ordered Sb2Se0.5Te2.5 (space group No. 2), neutral Te-site vacancy (VTe) (site 3 of 3), 30-atom cell, from the pure elements / PET-OMat-S+D3(BJ) (machine-learned potential) / defect formation energy 1.71 eV
chalcopyrite ZnGeAs2, Cu incorporated on the Zn sublattice (CuZn), 25% Cu / r²SCAN / lattice constant a 5.636 Å / mean distance from the doped site to its 4 nearest neighbours 2.358 Å / change in volume per atom -1.552 %